compound; system; theory; remark; result
pristine (111) facet of Pt; ordered monolayer of the thiol C7H8S (R-SH → RS* + ½ H2, R = benzyl); r2SCAN+rVV10 on rev-vdW-DF2 geometries; "not checked against measurements; a small difference, which magnifies errors"; "differential reaction energy per molecule from 3.75 to 4.28 molecules/nm² (negative = favorable) -1.8 eV; differential reaction energy per molecule from 4.28 to 5.00 molecules/nm² (negative = favorable) -1.6 eV"
WCl5 on α-cristobalite SiO2 (101) with 4.9 CH3 groups bonded to Si per square nanometre; non-dissociative adsorption, θ = 0.61 nm⁻²; HSE06-D3//r2SCAN+rVV10; "not checked against measurements; at best metastable, as a reacted form is lower in r2SCAN+rVV10"; adsorption energy (negative if bound) -0.53 eV